Calculated properties

HSE06 predicts that a Cu(La) center in hexagonal lanthana (charge +1, spin 1/2, about C1 symmetry, nucleus: La with 7 O at 2.26 to 2.80 Å, 2.75 Å from the atom with the most spin) (remark: a lower, rearranged state exists; the isotropic part lacks core polarization) has an isotropic HFCC for lanthanum-139 of -13.3 MHz and an anisotropic ¹³⁹La hyperfine coupling constant b (A∥ = a + 2b) of -1.50 MHz.

r2SCAN on HSE06 geometries gives La on Hf's site next to W on Hf's site in monoclinic HfO2 (P21/c) (charge -2, spin 3/2, about C1 symmetry, nucleus: La with 7 O at 2.24 to 2.48 Å, part of the defect, 3.83 Å from the atom with the most spin) (remark: hardly checked against measurements for such a metal; the isotropic part lacks core polarization) an isotropic HFCC for lanthanum-139 of 4.02 MHz and an anisotropic ¹³⁹La hyperfine coupling constant b (A∥ = a + 2b) of -0.42 MHz.